Computed values

The reaction O-H* + Hf(NMe2)4 → O-Hf(NMe2)3* + HNMe2 (Hf(NMe2)4 = tetrakis(dimethylamido)hafnium) at a full inhibitor layer of (3-aminopropyl)triethoxysilane (bound by APTES + H* → SiC7H18NO2* + C2H6O; 1.4 per nm²), less one molecule per cell, on OH-terminated amorphous SiO$_2$ (4.1 OH nm⁻²) (1.45 nm² cell) was studied in ωB97M-V//r2SCAN+rVV10 (remark: not checked against measurements; one patch of a glass that a learned potential made; the slab has a lower form), where its ΔE, separated reactants → adsorbed products equals -2.37 eV and its reaction energy between isolated reactants and isolated products equals -1.85 eV.